- a free-standing (001) film of 10 cation layers cut from rutile (P42/mnm) GeO2, 2×2 cell, with 4 HF taken up on each face per 78 Å² cell: r²SCAN+rVV10 (remark: not checked against measurements) in-plane surface stress τ in the direction of the 8.81 Å cell vector (positive in tension) -0.64 N/m, τ_⊥ (surface stress normal to the 8.81 Å cell edge, tension positive) -0.64 N/m, absolute value of the shear surface stress τ_xy with x parallel to the 8.81 Å lattice vector 0.00 N/m